Computed values

compound; symmetry; system; method; result
CdSc₂Se₄; I4₁/amd; substitutional Ti on the Sc site, 1 in 8; PBEsol+DMFT; "maximum long-time d-shell magnetic moment in the paramagnetic phase 0.897 μ_B; largest instantaneous d-shell moment m_inst 1.525 μ_B"
ZrCuBr₆; C2; neutral vacant Zr site, 32-atom cell; PBEsol+DMFT; "maximum long-time d-shell magnetic moment in the paramagnetic phase 0.033 μ_B; largest instantaneous d-shell moment m_inst 0.301 μ_B"
NbS; P6̄m2; -; PBEsol+DMFT; "maximum long-time d-shell magnetic moment in the paramagnetic phase 0.134 μ_B; largest instantaneous d-shell moment m_inst 1.715 μ_B"
CuBa₂O₃(100) slab; Immm; 3.8 Å film; PBEsol+DMFT; "maximum long-time d-shell magnetic moment in the paramagnetic phase 0.828 μ_B; largest instantaneous d-shell moment m_inst 0.935 μ_B"
GaCo₄Sc₅; P4/mmm; -; PBEsol+DMFT; "maximum long-time d-shell magnetic moment in the paramagnetic phase 0.232 μ_B; largest instantaneous d-shell moment m_inst 1.427 μ_B; mass enhancement factor 1.440"
SnFe₃; P6₃/mmc; -; PBEsol+DMFT; "maximum long-time d-shell magnetic moment in the paramagnetic phase 1.645 μ_B; largest instantaneous d-shell moment m_inst 2.249 μ_B; mass enhancement factor 4.323"
Al₃Fe₄(001) slab; I4/mmm; 9.8 Å film; PBEsol+DMFT; "maximum long-time d-shell magnetic moment in the paramagnetic phase 1.556 μ_B; largest instantaneous d-shell moment m_inst 2.204 μ_B; mass enhancement factor 3.789"
Ga₄Nb₂Ti; I4/mmm; -; PBEsol+DMFT; "maximum long-time d-shell magnetic moment in the paramagnetic phase 0.153 μ_B; largest instantaneous d-shell moment m_inst 1.734 μ_B"